DFT results

| formula | symmetry | case | functional | result |
|---|---|---|---|---|
| Cu2MnZrS4 | Fmm2 | - | HSE06 | electron effective mass 0.65 mₑ |
| Sn5Ge2Si3 | Imm2, orthorhombic | under biaxial strain of -0.8% in the (100) plane | WC | electronic density of states near the Fermi level (within about 0.2 eV) 0.111 states/eV per atom |
| Nb3Ru | Fm-3m, cubic | - | PBEsol | electron-phonon coupling constant λ 0.272; electronic MFP λe (T = 300 K) 12.43 nm |
| Hg3ZnSeTe3 | Pmm2 | +1.6% biaxial strain in the (001) plane | PBEsol | frequency of the lowest Γ-point optical mode (negative values denote imaginary frequencies) 21.27 cm^-1 |